Within ωB97M-V//ωB97X-D3(BJ), GeF2(OH)(g) dissociating to GeF2(g) and OH(g) (remark: not checked against measurements) is found to have a D_0 of 1.83 eV.
The etch step (*N)2(*NH)SiF + H2O(g) → (*N)2SiF(OH)···*NH2 (H2O adding across the Si-N back bond (to *NH); biaxially strained by -2%) on β-Si3N4(0001) surface with 6.0 NH2 groups and 6.0 NH groups per nm² (1.44 nm² surface cell) was studied in HSE06-D3(BJ)//r²SCAN+rVV10, where its theoretical HOMO–LUMO gap of the thin slab before the step, including surface states equals 4.23 eV, its highest occupied level of the slab relative to the vacuum level before reaction equals -4.98 eV, its vacuum-referenced lowest unoccupied eigenvalue of the slab prior to the step equals -0.75 eV, its theoretical energy gap E_g of the thin slab with its surface states at the transition state equals 4.27 eV and its theoretical gap between the highest occupied and lowest unoccupied levels of the thin slab with adsorbed products, including surface states equals 4.15 eV.
Within r²SCAN with a full core hole, an O atom (neighbours Zn at 2.00 Å (which has 4 O), Zn at 2.05 Å (4 O), In at 2.06 Å (5 O), Zn at 2.11 Å (4 O)) in a-In–Ga–Zn–O with cation ratio In:Ga:Zn = 2:1:1 (defect-free, melt-quenched sample 3, broadened by 1 eV, energy scale aligned to the experimental peak of ZnO) (remark: not checked against measurements; a learned potential made the glass) is found to have a peak photoabsorption cross section in the single-peaked O K-edge spectrum of 1.22 Mb.
Within r²SCAN-D4//ωB97X-D3(BJ), gaseous W(C6H6)(CO)2 (name: (benzene)dicarbonyltungsten) (remark: not checked against measurements) is found to have a vertical IP of 7.07 eV, an adiabatic IP of 6.94 eV, an electron affinity at the fixed neutral geometry of 1.28 eV, an EA_adiab of 1.57 eV and a VDE of the anion of 1.90 eV.
The reaction NH2* → NH* + H* (decomposition of an adsorbed fragment; the group's H moves to a surface N atom that is three or more bonds from its site, and its N atom bonds to a surface Al atom that is two bonds from its site) at two bonded surface atoms (Al-NH2 and N-H) on otherwise clean AlN(10-10) (1.23 nm² cell) was studied in transition-state theory on rev-vdW-DF2//r²SCAN+rVV10 (remark: r2SCAN+rVV10 missed its lab check on barriers), where its log k (base 10, s⁻¹) relative to an intermediate as the starting state, T = 1100 °C equals 8.3, its log k (base 10, s⁻¹) relative to an intermediate as the starting state, T = 1350 °C equals 9.0 and its log k (base 10, s⁻¹) relative to an intermediate as the starting state, T = 1600 °C equals 9.6.
the gas-phase dissociation TaEtCl2 → TaEtCl + Cl was studied in PBE0-D3(BJ)//ωB97X-D3(BJ) (remark: not checked against measurements; a ground state's spin is unsure), where its D_0 equals 4.84 eV.
a single Cu adatom on the Mo_0.75W_0.25 top layer of Mo(110) was studied in transition-state theory on r²SCAN+rVV10 (remark: not checked against measurements; the added element's arrangement is assumed), where its Γ_hop per path in the easiest direction at 25 °C equals 1.5e+06 s⁻¹, its Γ_hop per path in the easiest direction at 100 °C equals 2.3e+07 s⁻¹, its Γ_hop per path in the easiest direction at 250 °C equals 5.3e+08 s⁻¹ and its Γ_hop per path in the easiest direction at 400 °C equals 3e+09 s⁻¹.
a lone Ti atom on free-standing graphene with a single C vacancy, strained by +2% biaxially was studied in rev-vdW-DF2 on r²SCAN+rVV10 geometries (remark: not checked against measurements; leaving the opening costs more), where its penetration barrier through the sheet from the landing site equals 3.57 eV.
Within r²SCAN+rVV10//rev-vdW-DF2, CO adsorbed on the Rh(111) surface (remark: the same calculation in rev-vdW-DF2 missed its lab check on binding energies; the slab's lower magnetic state isn't used) is found to have a Gibbs free energy change on adsorption (harmonic) at 200 °C and 10 Pa of -1.12 eV, a Gibbs free energy change on adsorption (harmonic) at 300 °C and 10 Pa of -0.89 eV and a Gibbs free energy change on adsorption (harmonic) at 400 °C and 10 Pa of -0.65 eV.
the intrinsic stacking fault on (111) in a random diamond-cubic Si0.75Ge0.25 alloy (segregation-free) was studied in HSE06 on r²SCAN geometries (remark: the same calculation in r2SCAN missed its lab check), where its areal fault energy equals 53.6 mJ/m².
the C2H4⁺ + ScCl3 + 2e⁻ fragmentation channel of gas-phase ScCl3(C2H4) under electron impact was studied in r²SCAN-D4//ωB97X-D3(BJ) (remark: not checked against measurements), where its thermodynamic threshold energy at 0 K equals 11.01 eV.
CeO2 in Fm-3m (fluorite-type structure, in shear on (111) along [11-2], other stresses relaxed) was studied in r2SCAN (remark: past the first instability in r2SCAN), where its minimum phonon frequency over q-points commensurate with a small supercell at a shear strain of 21% (excluding acoustic modes at Γ, imaginary given as negative) equals -2.06 THz, its minimum phonon frequency over q-points commensurate with a small supercell at a shear strain of 24.5% (excluding acoustic modes at Γ, imaginary given as negative) equals -2.99 THz and its minimum phonon frequency over q-points commensurate with a small supercell at a shear strain of 28% (excluding acoustic modes at Γ, imaginary given as negative) equals -3.73 THz.
Within r²SCAN-D4//ωB97X-D3(BJ), the addition reaction RuOF4 + H2O → Ru(OH)2F4 in the gas phase (remark: not checked against measurements; spin-contaminated) is found to have an activation enthalpy at 298 K relative to the separated reactants on the singlet surface of 99.6 kJ mol⁻¹.
Within PBEsol, a rutile TiO2/GeO2 (101) superlattice (alternating 1 and 1 cation planes, zero stress) (remark: not checked against measurements) is found to have a formation energy from 0.5 rutile TiO2 and 0.5 rutile GeO2 of 114.5 meV per formula unit.
trigonal SiO2 (silicon(IV) oxide) in P3_121, No. 152 (α-quartz structure, (10-11)[-12-10] shear, all other stress components relaxed) was studied in RPBE (remark: the same calculation in r2SCAN missed its lab check; the functionals may not fail in the same way; the indices depend on the axes' setting, which may be turned 180° about c from the usual one; the crystal gives way abruptly), where its ideal shear strength τ_max (first peak of true stress vs. strain) equals 3.83 GPa.
Within r²SCAN+rVV10, the reaction SiMe3(NMe2) → SiMe3* + NMe2* (SiMe3(NMe2) = (dimethylamino)trimethylsilane) on bare Ir(111) (1.02 nm² cell) (remark: this method missed its lab check on barriers; a structure isn't fully relaxed) is found to have an activation energy E_a referenced to the adsorbed state of 1.08 eV and a ΔE‡ relative to the separated reactants of -0.34 eV.
An O atom (bonded to 4 In at 2.14 to 2.40 Å) in amorphous InGaZnO4 (defect-free, quenched sample 8) was studied in r2SCAN (remark: such values missed their lab check; a learned potential made the glass), where its ¹⁷O quadrupole coupling constant (C_Q) equals -1.82 MHz and its quadrupolar asymmetry equals 0.81.
chlorotrimethylsilane on the clean Ni(111) surface (undissociated, 1.20 molecules/nm²) was studied in r²SCAN+rVV10, where its energy cost of deforming the surface to its adsorbed geometry equals 0.05 eV, its deformation energy of the adsorbate equals 0.04 eV, its interaction energy of adsorbate and substrate frozen in their adsorbed geometries equals -0.78 eV and its non-local van der Waals contribution to the adsorption energy equals -0.44 eV.
Within harmonic transition-state theory on rev-vdW-DF2, the reaction HCN* → CN* + H* on Al/Rh-terminated RhAl(110) (remark: this method missed its lab check on barriers) is found to have a log₁₀ of the forward rate constant k_f (s⁻¹) at 200 °C of 6.5, a log₁₀ of the forward rate constant k_f (s⁻¹) at 300 °C of 7.9, a log₁₀ of the forward rate constant k_f (s⁻¹) at 400 °C of 8.9, a common logarithm of the rate constant of the back reaction in s⁻¹ per site, at 300 °C and unit coverages of 4.8 and a common logarithm of the reaction probability per molecule striking the surface from the gas at 300 °C of 0.0.
The reaction CF3C2H4SH → C3H4F3S* + H* (by S-H scission) on a-HfO2 (6.7 OH/nm²) (1.19 nm² supercell) was studied in r²SCAN+rVV10 (remark: one patch of a glass that a learned potential made), where its Bader net atomic charge of the reacting Hf at the saddle point equals 2.70 e, its Bader net atomic charge of the reacting O at the saddle point equals -1.22 e, its Bader net atomic charge of the reacting S at the saddle point equals -0.47 e and its Bader net atomic charge of the reacting H at the saddle point equals 0.46 e.
rutile TiO2 ((110) film at -2% biaxial strain, space group Imma) was studied in PBEsol (remark: not checked against measurements), where its total-energy difference (strained minus stress-free cell) equals 45.7 meV per formula unit and its average biaxial stress (+ tensile, − compressive) equals -12.1 GPa.
Within PBE0-D3(BJ)/SMD//B3LYP-D4, the aqueous reaction of water with the InSb model cluster InCl2(H2O)-SbH2 that breaks the In–Sb bond (hydrolytic cleavage in neat water with 3 additional explicit waters) (remark: this method missed its lab check; the change with temperature is unreliable; the metal has fewer neighbors than in many solids, so may react far more easily than its film; the metal may hold too few waters; ωB97M-V's barriers on metals are below measured ones) is found to have a per-bond log10 TST rate (rate in s⁻¹) in water alone at T = 80 °C of -5.0 and a per-bond log10 TST rate (rate in s⁻¹) in water alone at T = 160 °C of -3.3.
Within PBE0-D3(BJ) on r²SCAN+rVV10 geometries, the reaction Si-N + H2O → Si-OH + H-N of one molecule with one Si-N bond in amorphous Hf2Si2O5N2 (at one 1.7 Å bond picked as typical, with the attacked Si bonded to 2 O and 2 N, and the leaving N to 3 Si at angles of 122° and 123° to the bond) (remark: a learned potential made the glass; the attacked bond doesn't fully break) is found to have a theoretical Γ–Γ gap of the periodic cell in the product configuration of 4.98 eV.
O bound to the Si vacancy in orthorhombic Ni2Si (dinickel silicide) in Pnma, No. 62 was studied in RPBE on rescaled r²SCAN geometries (remark: not checked against measurements), where its log₁₀ c_v for 50% O trapping at 100 °C (c_v in vacancies per host atom) equals -9.1, its log₁₀ c_v for 50% O trapping at 400 °C (c_v in vacancies per host atom) equals -5.2 and its log₁₀ c_v for 50% O trapping at 800 °C (c_v in vacancies per host atom) equals -3.4.
SiCl2SiCl3 adsorbed on Si-terminated TiSi2(111) (Strukturbericht C54) was studied in rev-vdW-DF2, where its net charge of the adsorbed species by Bader analysis equals -0.55 e, its ΔWF on adsorption, 1.36 nm² per adsorbate equals 0.69 eV and its ω_max of the adsorbate (harmonic) equals 556 cm⁻¹.
Within LAK on r²SCAN geometries, an O atom (neighbours Ga at 1.87 Å (which has 4 O), Zn at 1.99 Å (3 O), Ga at 2.10 Å (5 O), Zn at 2.18 Å (4 O); 3.2 Å from the defect) at an O vacancy (charge +1; the missing O was bonded to 1 Ga and 3 Zn; nearest metals Zn at 1.9 Å, Zn at 2.0 Å, Zn at 2.1 Å, Ga at 2.1 Å and Ga at 3.2 Å) in amorphous Ga-Zn mixed oxide with a molar Ga-to-Zn ratio of 1:1 (remark: a learned potential made the glass; this form is never the stable one in HSE06) is found to have a l = 0 component of the spin population in the atom's PAW augmentation sphere of 0.005 electrons and a p component of the local spin magnetization in the PAW sphere of 0.040 electrons.
gaseous RhF2Cl (name: chlorodifluororhodium) was studied in ωB97M-V without VV10//ωB97X-D3(BJ) (remark: not checked against measurements), where its mean static electronic polarizability volume α′ equals 7.65 Å³.
A surface N atom (bonded to 4 Ta, and to Al of the adsorbate; 0.3 Å above the adsorbate-free surface's top heavy atom) beside intact adsorbed AlCl3 on bare cubic TaN(100), distorted (coverage 0.65 per nm²) was studied in r²SCAN on r²SCAN+rVV10 geometries (remark: the thin slab distorts; the surface is metastable, as it has a lower form), where its N Bader charge (ground state) equals -1.87 e and its final-state Bader charge of N, including the core-hole charge equals -1.54 e.
Within RPBE, C diffusing interstitially in α-cobalt metal (path: the lowest for long-range travel within one plane) is found to have a diffusion energy barrier of 1.30 eV.
Al on Ti's site in a stack of monoclinic HfO2(010) between TiN(001) electrodes (topmost electrode plane facing the oxide at interface 1, 5 N + 1 O ligands, N_s = 9.4×10¹³ cm⁻²) was studied in HSE06 (remark: one site in one model; only its sign was checked against measurements), where its ΔΦ_B,n (> 0 when the effective work function increases) equals -0.01 eV.
Within HSE06 ΔSCF on r²SCAN geometries, a Ga atom (with a share of the trapped electrons; neighbours O at 1.91, 1.93 and 2.07 Å; nearest metal Ga at 2.58 Å; 1.48 Å from the defect) at an O vacancy (charge 0; the missing O was bonded to 3 Ga; nearest metals Ga at 1.5 Å, Ga at 1.7 Å, Ga at 2.2 Å, Ga at 3.3 Å and Ga at 3.5 Å) in Ga2O3 (amorphous) (remark: not checked against measurements; a learned potential made the glass) is found to have a Ga 2p binding energy relative to the average for gallium in the defect-free film of -0.09 eV.
An O atom (bonded to 1 In and 2 Ga; to 2 In and 2 Ga without the defect; 2.78 Å from the defect) at an O vacancy holding one H (charge -1; as H on metal; the missing O was bonded to 1 In and 2 Ga; nearest metals In at 1.5 Å, Ga at 1.7 Å, Ga at 2.7 Å, Ga at 3.5 Å and In at 3.7 Å) in amorphous In-Ga mixed oxide with a molar In-to-Ga ratio of 1:1 was studied in HSE06 on r²SCAN geometries (remark: such values missed their lab check; a learned potential made the glass; metals trap two of the electrons, and in HSE06 such forms are almost never as stable as charge +1), where its ¹⁷O quadrupole coupling constant (C_Q) equals 6.38 MHz.